r2SCAN+rVV10 with independent particles and HSE06's gap, at long wavelengths predicts that CdZn2O3 in No. 44 (gap: HSE06, wavelength: 589, thickness: 500) has an index of refraction n(λ → ∞) at the independent-particle level of 2.12 and a Δn(ω→0) in the IPA of 0.021.